DFT results

Task: estimate the r2SCAN meta-GGA result for P_Sb in BaLaPd₂Sb₂ (P-3m1) (1 out of 8).
Answer: a-axis length 4.564 angstrom, cell length c 9.075 angstrom, ⟨dNN⟩ (dopant site, 3-fold coordination) 2.443 angstrom and relative variation of the volume per atom -2.213 %

Task: estimate the r2SCAN meta-GGA result for As₅In₇Sb₃Ti (Cm) (near configuration).
Answer: a-axis length 12.52 angstrom, b 8.854 angstrom, cell length c 18.56 angstrom and closest separation of the Ti atom pair 3.577 angstrom

Q: What does rVV10 give for Arᵢ⁰ in I₆VZr (P-31m) (24-atom supercell) (remark: not the ground state)?
A: The total spin magnetic moment of the cell is 9 Bohr magnetons and the maximum atom-resolved spin moment is 2.491 Bohr magnetons.

Q: What does PET-OMAD-S+D3(BJ) (machine-learned potential) give for Ge substituting for Ti in 1T-TiS2 (P-3m1) (1 in 9)?
A: The ΔE_sub is 3.7 eV.

Task: estimate the r2SCAN+D3(BJ) result for AsCoO₄ (C2/m).
Answer: mean atomic volume 10 Å³ per atom

Task: estimate the r2SCAN+D3(BJ) result for a freestanding sheet of S₅SeTe₂Zr₄ (Pm) (1-layer-thick film).
Answer: electron affinity (EA) 5.1 eV

Q: What does DFT (PBEsol) give for a (10-10)-oriented surface of cobalt(II) oxide (P6₃mc) (thickness t = 9.3 Å) (remark: not the ground state)?
A: The mean nearest-neighbour distance is 1.862 angstrom, the vertical distance between the film's topmost and bottommost nuclei is 8.608 angstrom and the smallest interatomic separation is 1.827 angstrom.

Q: What does r2SCAN+SOC give for Al₆Ge₄PtY₂ (R-3m)?
A: The electronic DOS in a window of about ±0.4 eV centered on the Fermi energy is 0.215 states/eV per atom.

Q: What does SG4 give for Ti2Rh9Cu (P4/mmm)?
A: The electronic DOS in a window of about ±0.4 eV centered on the Fermi energy is 0.969 states/eV per atom.

Q: What does MEAM (force field) give for Pt2Cu5 (C2/c)?
A: The lowest optical-branch frequency at the BZ center (negative for an imaginary mode) is 69.48 1/cm.

Task: estimate the rev-vdW-DF2 result for Ca₂Sr₅ (C2/m) (remark: doubtful: it includes the strain energy of another functional's geometry).
Answer: ΔHf 0.0 eV/atom

Q: What does r2SCAN meta-GGA give for Liᵢ⁰ in BaLi₂MnO₈V₂ (P-3) (42-atom supercell, elemental reference states)?
A: The defect formation energy is 0.1 eV.